formula, symmetry, system, method, remark, result
second intermediate in the aqueous cleavage of the Ti-N bond of TiF3-NHTi(OH)3 (a cluster model of the oxidised surface of a nitride of Ti) by H2O2 (keeping its O-O bond), -, "3 further explicit waters, etchant at 1 mol/L, a path on which the metal first binds the new group; at this point: with the bond whole and a new group other than water on the metal", B3LYP-D4/C-PCM, -, titanium–nitrogen separation along the bond to the leaving group 2.146 angstrom
"GaMe3 adsorbed on AlN(0001), with three F for every four top Al atoms", -, "coverage 1.00 per nm², intact", HSE06-D3//r²SCAN+rVV10, "not checked against measurements; the slab has an unscreened polarization field; at best metastable, as a reacted form is lower in r2SCAN+rVV10; a bond of the surface opens", E_ads (negative for stable adsorption) -2.53 eV
HfI4 adsorbed on HfN(100) exposing both Hf and N atoms, -, -, rev-vdW-DF2, -, vibrational zero-point energy change accompanying adsorption 0.02 eV; sum of net atomic Bader charges over the adsorbate -0.86 e; adsorption-induced work function change at a coverage of one adsorbate per 1.03 nm² 0.88 eV; highest harmonic vibrational frequency of the adsorbate 159 cm^-1
hafnon (HfSiO4), -, "Al-for-Si substitution neighboring an O vacancy defect, charge +1, Cs symmetry, local vibrational mode: the highest of 2, in a phonon gap", RPBE at r²SCAN's lattice, "its lab check passed, but had no case like this", harmonic frequency 838 cm^-1
"free-standing GeO2(101) thin film (rutile, P42/mnm, 6 cation layers)", -, "2×1 cell, with 2 HF taken up on each face per 46 Å² cell", r²SCAN+rVV10, not checked against measurements, ECoN in cation layer 1 from the surface (mean of both sides) 5.2; ECoN in cation layer 2 from the surface (mean of both sides) 6.0; ECoN in cation layer 3 from the surface (mean of both sides) 6.0
rocksalt MgO, -, "B-for-Mg substitution neighboring a Na-for-Mg substitution, in its lowest form at each charge", DD-r²SCAN, not checked against measurements, (1+/0) thermodynamic transition level above the valence band edge 1.39 eV; pressure derivative of the (+1/0) level position above the valence-band maximum -15 meV/GPa; pressure coefficient of EC − ε(+1/0) 80 meV/GPa
clean 4H-SiC(11-20) surface, -, "O atom (bonded to C, and to Si of the surface) of intact adsorbed acetylacetone (enol), coverage 0.93 per nm²", PBEsol ΔSCF on r²SCAN+rVV10 geometries, "not checked against measurements; at best metastable, as a reacted form is lower", ΔBE(O 1s) relative to gas-phase acacH (O bonded to C) -0.69 eV
non-crystalline In-Ga oxide of metal composition In:Ga = 1:1, -, "Ga atom (bonded to 4 O; 3.79 Å from the defect) at interstitial H (charge +1; as a hydroxyl; nearest metals In at 2.5 Å, In at 2.6 Å, In at 2.7 Å, Ga at 2.8 Å and Ga at 2.8 Å)", HSE06 on r²SCAN geometries, such values missed their lab check; a learned potential made the glass; includes a lasting rearrangement of the glass, ⁷¹Ga quadrupole coupling C_Q (eQV_zz/h) -18.3 MHz
underdense amorphous InGaZnO4 of density 5.24 g/cm³, -, O atom (of those within 4 Å) whose 1s level changes most at an O vacancy (charge 0), LAK on r²SCAN geometries, such values missed their lab check; a learned potential made the glass; some sites aren't minima in HSE06; some sites include a lasting rearrangement of the glass, average absolute ¹⁷O quadrupole coupling constant C_Q for 33 sites 3.82 MHz; 33-site minimum of the magnitude of C_Q = eQV_zz/h for O-17 1.13 MHz; highest absolute value of C_Q(¹⁷O) across 33 sites 5.73 MHz; variability (1 SD) in the magnitude of the ¹⁷O QCC (C_Q) across 33 sites 1.38 MHz
cubic AlSb, "F-43m, no. 216", "in tension along [110], other stresses relaxed", r2SCAN, -, true stress σ at a tensile strain of 15% 9.00 GPa; true stress σ at a tensile strain of 17.5% 9.82 GPa; true stress σ at a tensile strain of 20% 10.5 GPa; true stress σ at a tensile strain of 22.5% 10.8 GPa; true stress σ at a tensile strain of 25% 10.8 GPa; true stress σ at a tensile strain of 27.5% 10.7 GPa
otherwise bare Si(001)-2×1, -, "band of the Si-H stretch of SiH bonded to three Si (2 modes per cell) at the reacting site before the step H* + H* → H2(g) (at the two atoms of one dimer (Si-H and Si-H)), 2.4 nm² cell", r²SCAN+rVV10, not checked against measurements, infrared intensity per cell for polarization perpendicular to the surface 26 km/mol
rs-Al0.75Sc0.25N with 2.08 cation% Zn and 2.08 cation% Zr, -, "stress-free, one quasi-random Al34Sc12ZrZnN48 cell", PBEsol, not checked against measurements, a-axis lattice parameter 4.192 angstrom
non-crystalline Ga-Zn oxide of metal composition Ga:Zn = 2:1, -, "Ga atom (with a share of the trapped electrons; neighbours O at 1.85, 1.89 and 1.91 Å; nearest metal Ga at 2.44 Å; 1.5 Å from the defect) at an O vacancy (charge 0; the missing O was bonded to 2 Ga and 1 Zn; nearest metals Ga at 1.2 Å, Ga at 1.5 Å, Zn at 2.7 Å, Ga at 3.5 Å and Zn at 3.6 Å)", LAK on r²SCAN geometries, such values missed their lab check; a learned potential made the glass; includes a lasting rearrangement of the glass, ⁷¹Ga quadrupole coupling C_Q (eQV_zz/h) -22.9 MHz; quadrupolar asymmetry 0.34
Ni2Al3, P-3m1, "La migration by the vacancy mechanism, on Ni's site, paired with a vacancy of Ni", r2SCAN, not checked against measurements; the host rearranges differently round the pair and the lone vacancy; in the lowest pair an atom of Al has filled the Ni vacancy and left its own site empty, binding energy of the solute–vacancy pair (positive values mean binding) 1.29 eV
"thermal ALD of Ir on Ir(100) from IrCp(CO)2, then N2H4", -, "doses: 10 Pa for 2 s then 100 Pa for 10 s, with 5 s purges", a mean-field microkinetic model on optB88-vdW//rev-vdW-DF2 (worse than guessing on published processes), "this model missed its lab check; the precursor already loosens a ligand as it lands; the model has no sink for the precursor's carbon, so any that stays limits growth; self-limited growth, with solid C favoured", net Ir growth per cycle at 300 °C 0.40 atoms/nm²
gaseous SbCl2(NEtMe), -, name: dichloro(ethylmethylamido)antimony, PBE0-D3(BJ)//ωB97X-D3(BJ), not checked against measurements, IE_v 8.51 eV; electron affinity (adiabatic) 1.48 eV; VDE of the anion 2.81 eV
Si₂Ge≡Ge• centre near the SiO2/relaxed Si0.25Ge0.75(001) interface, -, "1.4 Å into the Si0.25Ge0.75 from interface 1, total charge 0, reaction: Ge• + HCl → Ge-Cl + H", r²SCAN + harmonic transition-state theory, "one path at one site in one model; the released atom ends up bonded, not free; only H's modes are counted; no tunnelling; not checked against measurements", "factor by which the forward reaction is faster with hydrogen than with deuterium at 125 °C 3.7; factor by which the forward reaction is faster with hydrogen than with deuterium at 400 °C 2.3; kr,H/kr,D at 125 °C 2.7; kr,H/kr,D at 400 °C 1.9"
orthorhombic HfO2, "Pca21, no. 29", "F-for-O substitution neighboring a Sr-for-Hf substitution, charge 0, spin 1/2, on the O site with 3 Hf at a mean 2.10 Å, about C1 symmetry, nucleus: Sr with 7 O at 2.31 to 3.04 Å and 1 F at 2.44 Å, part of the defect, 2.33 Å from the atom with the most spin", HSE06, this charge is never the stable one; the electron may be partly the host's own; the isotropic part lacks core polarization, ⁸⁷Sr Fermi contact constant a -19.1 MHz; dipolar hyperfine coupling constant T of ⁸⁷Sr (A∥ = a_iso + 2T) -7.06 MHz
non-crystalline Ga-Zn oxide of metal composition Ga:Zn = 1:1, -, "O atom (bonded to 1 Ga and 2 Zn; 2.97 Å from the defect) at an O vacancy (charge 0; the missing O was bonded to 1 Ga and 3 Zn; nearest metals Zn at 1.6 Å, Zn at 1.6 Å, Zn at 1.9 Å, Ga at 2.2 Å and Ga at 3.2 Å)", r2SCAN, not checked against measurements; a learned potential made the glass; with the core hole its sign may differ, "O 1s binding energy shift without final-state effects, relative to the O average in the defect-free film -0.30 eV; initial-state contribution to the O 1s binding energy shift, referenced to the same atom with no defect present -0.09 eV"
ordered Hf0.5Zr0.5O2, "Pc, no. 7", "Mg-for-Hf substitution neighboring a W-for-Hf substitution, polar orthorhombic phase, Hf and Zr in alternate (001) planes, charge -1, spin 1/2, about C1 symmetry", PBEsol on HSE06 geometries, -, total net spin on hafnium atoms 0.01 electrons; total net spin on magnesium atoms 0.00 electrons; total net spin on oxygen atoms 0.25 electrons; total net spin on tungsten atoms 0.68 electrons; total net spin on zirconium atoms 0.07 electrons
α-cristobalite SiO2(101) surface with 4.9 single silanol groups/nm², -, "reaction Ta-O-H* + GaMe3 → Ta-O-GaMe2* + CH4 (next cycle's ligand exchange; following O-H* + TaCl5 → O-TaCl4* + HCl and then O-TaCl4* + H2O → O-TaCl3(OH)* + HCl and then O-TaCl3(OH)* + H2O → O-TaCl2(OH)2* + HCl and then O-TaCl2(OH)2* + H2O → O-TaCl(OH)3* + HCl and then O-TaCl(OH)3* + H2O → O-Ta(OH)4* + HCl; the grafted Ta is bonded to one O and one OH of the surface), 1.63 nm² cell", transition-state theory on r²SCAN+rVV10, this method missed its lab check on barriers; other bonds change too, log10 of the barrier-crossing rate in s⁻¹ per vacant site from the gas phase at 200 °C and 1 Torr 3.1; log10 of the barrier-crossing rate in s⁻¹ per vacant site from the gas phase at 300 °C and 1 Torr 2.4; log10 of the barrier-crossing rate in s⁻¹ per vacant site from the gas phase at 400 °C and 1 Torr 2.0; decadic logarithm of the unimolecular rate constant (s⁻¹) for reaction of the adsorbed complex at 100 °C 3.6; decadic logarithm of the unimolecular rate constant (s⁻¹) for reaction of the adsorbed complex at 200 °C 5.5; decadic logarithm of the unimolecular rate constant (s⁻¹) for reaction of the adsorbed complex at 300 °C 6.6
tetragonal rutile SnO2, -, "N-for-O substitution neighboring a Sb-for-Sn substitution, charge 0, Cs symmetry", PBEsol at r²SCAN's lattice, -, nitrogen–antimony bond distance in the defect center 1.973 angstrom
wet-etch step in which HF in water breaks the Sc-O bond of the Sc2O3 cluster model ScCl2(H2O)-OSc(OH)2(H2O), -, "3 further explicit waters, etchant at 1 mol/L, a path on which the metal first binds the new group", LC-ωPBE-D3(BJ)/SMD//B3LYP-D4, "this method missed its lab check; the change with temperature is unreliable; the metal has fewer neighbors than in many solids, so may react far more easily than its film; the metal may hold too few waters; ωB97M-V's barriers on metals are below measured ones; forms with a further bridge, which can be much lower, were left out", log10 of the reaction rate per bond in 1/s from the Eyring equation at 80 °C with 1 M etchant 4.5
"AbC AcB-stacked ZrSSe on ZrSe2, with ZrSSe ordered S-Zr-Se from the bottom", -, "sites lettered from the bottom, anions in capitals, strained to a common lattice", HSE06 on r²SCAN+rVV10 geometries, not checked against measurements, VB edge position at Γ relative to E_vac on the upper side -6.163 eV; layer 1 character of the valence-band maximum (bottom layer = 1) 99 %; layer 2 character of the valence-band maximum (bottom layer = 1) 1 %; E_CBM(M) − E_vac (top side) -5.082 eV; contribution of layer 1 from the bottom to the conduction band minimum 93 %; contribution of layer 2 from the bottom to the conduction band minimum 7 %